DFT results

[HSE06 ΔSCF on r2SCAN+rVV10 geometries] amorphous InGaZnO₄ bearing 6.9 OH groups per square nanometer, C atom (bonded to H and 2 C; one of 4 alike) of intact adsorbed InCp, at a coverage of 0.86/nm² (remark: its lab check passed, but had no case like this; one small patch, and a learned potential made the glass; the surface is metastable, as it has a lower form; partly dissociated, with a bond stretched by over 18%): carbon 1s ionisation energy referred to the adsorbate-free surface's vacuum level after calibration against a single measured line = 288.61 eV
[PBEsol ΔSCF on r2SCAN+rVV10 geometries] hydroxylated α-Al₂O₃(0001) surface with 15.3 bridging OH groups per nm², C atom (bonded to H, O and 2 C; C-O 1.43 Å, C-C 1.52 Å; one of 3 alike) of intact adsorbed Ti(OiPr)4, at a coverage of 0.73/nm² (remark: its lab check passed, but had no case like this): carbon 1s ionisation energy referred to the adsorbate-free surface's vacuum level after calibration against a single measured line = 290.90 eV
[r2SCAN ΔSCF on r2SCAN+rVV10 geometries] amorphous HfO₂ bearing 6.7 OH groups per square nanometer, C atom (bonded to 3 H and N; one of 3 alike) of intact adsorbed NMe3, at a coverage of 0.84/nm² (remark: its lab check passed, but had no case like this; one small patch, and a learned potential made the glass): carbon 1s ionisation energy referred to the adsorbate-free surface's vacuum level after calibration against a single measured line = 290.36 eV
[r2SCAN ΔSCF on r2SCAN+rVV10 geometries] Ir(111)-(2×2) with 0.25 ML of O in fcc sites, C atom (bonded to F and 2 C, and to Ir of the surface; one of 2 alike) of intact adsorbed hexafluorobutadiene, at a coverage of 0.98/nm² (remark: its lab check passed, but had no case like this; at best metastable, as a reacted form is lower; a bond of the surface opens): C 1s core-level binding energy relative to EF (calibrated against one experimental peak) = 286.23 eV
[HSE06 ΔSCF on r2SCAN+rVV10 geometries] silanol-terminated SiO₂ (α-cristobalite, (101) face) with 4.9 single ≡Si–OH sites per nm², C atom (bonded to 3 H and Al; one of 2 alike) of intact adsorbed AlMe2F, at a coverage of 0.61/nm² (remark: its lab check passed, but had no case like this): carbon 1s ionisation energy referred to the adsorbate-free surface's vacuum level after calibration against a single measured line = 288.83 eV
[r2SCAN ΔSCF on r2SCAN+rVV10 geometries] clean Si(100)-p(2×2) with buckled dimers, C atom (bonded to 2 H, and to 2 Si of the surface) of intact adsorbed CH2, at a coverage of 0.85/nm²: carbon 1s ionisation energy referred to the adsorbate-free surface's vacuum level after calibration against a single measured line = 288.60 eV
[PBEsol ΔSCF on r2SCAN+rVV10 geometries] O(2×2)/Ru(0001) surface with hcp-site O at 1/4 ML coverage, C atom (in C9H9O3Ru; bonded to 2 H and C, and to Ru of the surface) of the adsorbed product of the step Ru(dmbd)(CO)3 → C9H9O3Ru* + H* (Ru(dmbd)(CO)3 dissociates at a C-H bond of one of the diene's methyls; dmbd = 2,3-dimethylbutadiene), at a coverage of 0.99/nm² (remark: its lab check passed, but had no case like this; the product may have lower forms): C 1s core-level binding energy relative to EF (calibrated against one experimental peak) = 283.27 eV
[RPBE ΔSCF on r2SCAN+rVV10 geometries] Mo(110) slab with a p(2×1) array of O adatoms in threefold-coordinated hollows (½ monolayer), C atom (in C2H6N; bonded to 3 H and N; C-N 1.46 Å) of reacted Ta(NMe2)5 (split into C8H24N4Ta (on Mo and O) and C2H6N (on Mo)), at a coverage of 0.89/nm² (remark: its lab check passed, but had no case like this; other products may be lower): C 1s core-level binding energy relative to EF (calibrated against one experimental peak) = 285.26 eV